DFT results

formula & space group & functional & result \\
\hline
CuSeO$_4$ (copper selenate) & Pnma, #62 & DFT-r2SCAN & density of states effective mass for electrons 18 m_e; 300 K effective density of conduction-band states N$_C$ 1.9e+21 cm⁻³; CB1–CB2 separation within the CBM spin channel 0.00 eV; effective mass (holes) 6.6 m_e; m$_h$* (DOS) 8.7 m_e; effective DOS N$_v$ (T = 300 K) 6.4e+20 cm⁻³ \\
NbIBr$_3$ & Immm, #71 & r2SCAN+rVV10 & electron band mass 2.40 m_e \\
MgGaAl$_3$ & P2$_1$/m, #11 & DFT-r2SCAN & modulus of the gallium nuclear quadrupole coupling e²Qq/h 16.4 MHz; highest zero-field quadrupole resonance frequency of the Ga nuclei 8.23 MHz \\
Nb4BC2 & Cmcm & DFT-r2SCAN & bulk elastic modulus 261 GPa \\
LiB$_6$O$_9$F & Pna2$_1$, #33 & DFT-r2SCAN & first-neighbor distance r(B–O) 1.34 Å; first-neighbor distance r(B–F) 1.44 Å; first-neighbor distance r(Li–O) 1.96 Å \\
GdNi$_2$O$_4$ & C2/c, #15 & r2SCAN+U & mean Bader basin volume V$_{Bader}$ of Gd 13.7 Å^3; mean Bader basin volume V$_{Bader}$ of Ni 9.2 Å^3; mean Bader basin volume V$_{Bader}$ of O 11.4 Å^3 \\
CrIrP & Pnma, #62 & DFT-r2SCAN & first-neighbor distance r(Ir–P) 2.28 Å; first-neighbor distance r(Cr–P) 2.54 Å \\
W2Mo & I4/mmm & DFT-r2SCAN & Fermi-level DOS including spin-orbit effects 0.42 per eV per atom \\
C$_{26}$H$_{38}$Ge$_2$N$_4$ & P-1, #2 & r2SCAN + spin-orbit coupling & spin-orbit-induced spin splitting in the valence band 0.00 meV; valence-band spin-splitting coefficient α 0.00 eV Å; conduction-band spin splitting 0.00 meV; SOC-induced spin-splitting parameter α (conduction band) 0.00 eV Å \\
NbPd$_4$Au$_3$ & I4/mmm, #139 & DFT-r2SCAN & interband ε$_2$ at 3 eV 18; interband ε$_2$ at 5 eV 4.8 \\
SrCaCdBi$_2$ & Cmc2$_1$, #36 & r2SCAN+rVV10 & b-axis electron effective mass 0.042 m_e; m$_e$* along c 0.10 m_e; conduction-band effective mass along a 0.10 m_e \\
Na$_2$BaHfF$_8$ & P2/m, #10 & DFT-r2SCAN & first-neighbor distance r(Hf–F) 2.01 Å; first-neighbor distance r(Na–F) 2.28 Å; first-neighbor distance r(Ba–F) 2.54 Å \\
Mg3IrCu & Cmcm & DFT-r2SCAN & G-modulus 33.9 GPa; elastic modulus 88.6 GPa; transverse contraction ratio 0.31; ρ$_{calc}$ 6.73 g cm⁻³; bulk modulus 71.4 GPa; Ranganathan–Ostoja-Starzewski anisotropy index 6.2 \\
Ta$_2$MoSi$_6$ & C222, #21 & DFT-r2SCAN & formation enthalpy -0.44 eV atom⁻¹ \\
Ca$_5$Y$_3$S$_8$ & R-3m, #166 & DFT-r2SCAN & first-neighbor distance r(Y–S) 2.78 Å; first-neighbor distance r(Ca–S) 2.81 Å \\
TlRe$_3$S$_4$Cl$_2$ & P-1, #2 & r2SCAN+rVV10 & convex hull distance ΔE$_{hull}$ 0.0 meV per atom; cohesive energy of the solid 4.97 eV atom⁻¹; ρ$_{calc}$ 7.12 g cm⁻³; DFT+SOC formation energy -0.797 eV atom⁻¹ \\